1. nitrogen incorporated in place of oxygen in an amorphous InGaZnO<sub>4</sub> network quenched at 270 kelvin per picosecond, first coordination shell of the O site before defect formation: Ga 1.90 Å, Zn 1.98 Å, Zn 2.05 Å, In 2.19 Å: DFT-r2SCAN (remark: a learned potential made the glass; not checked against measurements, and a related check on crystals missed; one site in one model) incorporation energy of ½N<sub>2</sub> into the O vacancy (initial charge 0, final charge -1, Fermi energy at the CBM, negative if exothermic) -0.16 eV, incorporation energy of ½N<sub>2</sub> into the O vacancy (initial charge +2, final charge -1, Fermi energy at the CBM, negative if exothermic) 1.30 eV
2. α-cristobalite SiO<sub>2</sub>(101) surface with 4.9 single silanol groups per nm², C atom (in C7H13HfN2; bonded to H, 2 C and Hf; one of 5 alike) of the adsorbed product of the step O-Hf(C5H5)(NMe2)2* + NH3 → O-Hf(C5H5)(NH2)(NMe2)* + HNMe2 (earlier: HfCp(NMe2)3 binds at O-H and loses NMe2 as HNMe2), adsorbed at an areal density of 0.61/nm²: PBEsol ΔSCF on r2SCAN+rVV10 geometries (remark: not checked against measurements; the product may have lower forms) shift in carbon 1s binding energy from that of carbon bonded to H, 2 C and Hf in gaseous cyclopentadienyltris(dimethylamido)hafnium 0.62 eV